Computed values

At the hybrid DFT (HSE06) level, a two-dimensional crystal of InGaSe2 shows a theoretical band-gap energy of 2.59 eV.
According to DFT (PBE), cubic perovskite RbPbI3 has a theoretical band-gap energy of 1.41 eV.
According to GW (G₀W₀@PBE), GaAlN2 (P3m1) (+2% biaxial strain in the (0001) plane, other dimensions held) has a theoretical band-gap energy of 3.61 eV.
At the DFT (PBE) level, CoNiGeSi (#11) (+1.5% uniaxial strain parallel to [001]) shows an atomic volume of 12.9 A^3/atom.